DFT results

hexagonal gallium nitride, Re replacing Ga, charge +2, spin 1, about C3v symmetry, nucleus: Ga with 4 N at 1.93 to 2.03 Å, 3.27 Å from the atom with the most spin, mean of 3 alike | HSE06 hybrid DFT (remark: the isotropic part lacks core polarization) | gallium-69 contact hyperfine constant 28.3 MHz | anisotropic part (A∥ − a_iso)/2 of the ⁶⁹Ga hyperfine interaction 3.16 MHz
β-gallium oxide, Re replacing Ga, charge +2, spin 1, on the Ga site with 6 O at a mean 2.00 Å, about C1 symmetry, nucleus: Ga with 4 O at 1.82 to 1.87 Å, 3.4 Å from the atom with the most spin | DD-PBE0 on HSE06 geometries (remark: the isotropic part lacks core polarization) | gallium-69 contact hyperfine constant 25.7 MHz | anisotropic part (A∥ − a_iso)/2 of the ⁶⁹Ga hyperfine interaction 1.86 MHz